Simulation summary

compound  space group  functional  electronic DOS in a window of about ±0.2 eV centered on the Fermi energy [states/eV per atom]  spin polarisation near the Fermi level [%]  largest single-site spin moment (m_max) [μ_B]
Pb2TiTaO6  P4/mmm, No. 123  vdW-DF-C09  0.315  20.80  0.406